ordered Hf0.5Ti0.5Se2 (P2/m, no. 10) by rVV10 => volume per atom 24.1 Å³/atom
cassiterite (SnO2), +1% (100) biaxial strain by M08-SO => calculated smallest direct gap 6.038 eV; vs observed: unstrained SnO2 (rutile, P42/mnm): band gap 3.7 eV (0 K)